First-principles data

At the ωB97M-V/SMD//B3LYP-D4 level, the second transition state in the aqueous cleavage of the Hf-N bond of Hf(OH)3-NHHf(OH)3 (a cluster model of the oxidised surface of a nitride of Hf) by H2O2 (keeping its O-O bond) (3 further explicit waters, etchant at 1 mol/L, a path on which the metal first binds the new group; at this point: Hf-O forms and H transfer) shows a Wiberg bond order between the central Hf and the leaving N of 0.38, an IAO atomic charge at the Hf centre of 1.66 e, a partial charge on the leaving nitrogen from intrinsic atomic orbital analysis of -0.98 e and a forming-bond Hf–O Wiberg index of 0.43.
According to B2GP-PLYP-D3(BJ)//ωB97X-D3(BJ), the dissociative attachment process e + InFI2 → F⁻ + InI2 in the gas phase (remark: not checked against measurements) has a 0 K thermochemical threshold energy of 1.01 eV.